DFT results

1. monoclinic AgInW₂O₈ (silver indium tungsten oxide) (space group P2/c, #13), vacant Ag site (VAg): r2SCAN with HSE06 band edges (remark: further charges may be stable) unpaired electrons (charge 0) 1, unpaired electrons (charge -1) 0.00
2. monoclinic Bi₁₄O₁₆(SeO₄)₅ (space group C2, #5), native O interstitial (Oᵢ): r2SCAN with HSE06 band edges (remark: further charges may be stable) unpaired electrons (charge +1) 1, unpaired electrons (charge 0) 0.00, unpaired electrons (charge -2) 0.00
3. tetragonal ZnGa₂GeN₄ (space group I-42m, #121), Li-on-Zn substitution (LiZn): r2SCAN with HSE06 band edges (remark: further charges may be stable) unpaired electrons (charge 0) 1, unpaired electrons (charge -1) 0.00
4. monoclinic Lu₂O₂(O₂) (space group C2/m, #12), N-on-O substitution (NO), site 4i at 0.4 0 0.55: r2SCAN with HSE06 band edges unpaired electrons (charge +1) 2, unpaired electrons (charge 0) 1, unpaired electrons (charge -1) 0.00
5. 4H-SiC (space group P63mc), interstitial N: r2SCAN with HSE06 band edges unpaired electrons (charge +2) 1, unpaired electrons (charge 0) 1, unpaired electrons (charge -1) 0.00
6. hexagonal WMoTe₂Se₂ (space group P-6m2, #187), Nb-on-Mo substitution (NbMo): r2SCAN+rVV10 with HSE06 band edges unpaired electrons (charge 0) 1, unpaired electrons (charge -1) 0.00
7. monoclinic AgGaTeSe (space group Cc, #9), Ni-on-Ga substitution (NiGa): r2SCAN+rVV10 with HSE06 band edges unpaired electrons (charge 0) 3, unpaired electrons (charge -1) 2
8. monoclinic Ca₆Sb₂AsP (space group P2₁/c, #14), Li-on-Ca substitution (LiCa), site 4e at 0.37 0.05 0.25: r2SCAN+rVV10 with HSE06 band edges (remark: further charges may be stable) unpaired electrons (charge 0) 1, unpaired electrons (charge -1) 0.00
9. 8H-ZnS (space group P63mc), P on S's site, site 2b at 1/3 2/3 0.22: r2SCAN with HSE06 band edges unpaired electrons (charge +1) 0.00, unpaired electrons (charge 0) 1, unpaired electrons (charge -1) 0.00
10. monoclinic Rb₂WO₄ (dirubidium tungstate) (space group C2/m, #12), Sr-on-Rb substitution (SrRb), site 4i at 0.34 0 0.26: r2SCAN with HSE06 band edges unpaired electrons (charge +1) 0.00, unpaired electrons (charge 0) 1, unpaired electrons (charge -1) 0.00
11. monoclinic Cu₂ZnSiTe₃S (space group Cm, #8), vacant Zn site (VZn): r2SCAN with HSE06 band edges (remark: further charges may be stable) unpaired electrons (charge -1) 1, unpaired electrons (charge -2) 0.00
12. rhombohedral La₃YO₆ (space group R-3, #148), native Y interstitial (Yᵢ): r2SCAN with HSE06 band edges (remark: further charges may be stable) unpaired electrons (charge +3) 0.00, unpaired electrons (charge +2) 1, unpaired electrons (charge +1) 2